First-principles data

According to HSE06, BiI2Br (space group Pnma) has a computed E_g^dir of 2.41 eV.
According to r²SCAN, LuGaF6 (space group R-3) has a computed E_g^dir of 6.79 eV.